DFT results

| compound | symmetry | method | bulk elastic modulus [GPa] |
|---|---|---|---|
| Pb₂TiSnO₆ | P4/mmm | SevenNet-l3i5 (machine-learned potential) | 153 |